Calculated properties

Task: estimate the r²SCAN ΔSCF result for Bi on Ge's site next to C on Ge's site in diamond-cubic Ge (Fd-3m) (at the measured lattice, charge +1, atom: Ge with 1 C at 2.08 Å and 3 Ge at 2.48 to 2.50 Å, 2.1 Å from the defect) (remark: such values missed their lab check; one k-point can split like atoms by about 0.3 eV).
Answer: Ge 2p XPS chemical shift relative to the defect-free host 0.54 eV, Ge 2p BE shift due to initial-state effects, relative to the perfect lattice 0.47 eV and final-state relaxation contribution to the Ge 2p BE shift from the perfect-lattice value 0.07 eV